We ran HSE06 ΔSCF on r²SCAN+rVV10 geometries on a C atom (bonded to 2 C and O) of intact adsorbed hexafluoroacetylacetone (enol) on bare β-Ga2O3(010) (coverage 0.73 per nm²) (remark: its lab check passed, but had no case like this; the surface is metastable, as it has a lower form; at best metastable, as a reacted form is lower; a bond of the surface opens) and found that its EB(C 1s) (adsorbate-free surface E_vac = 0, calibrated to one experimental line) is 293.11 eV.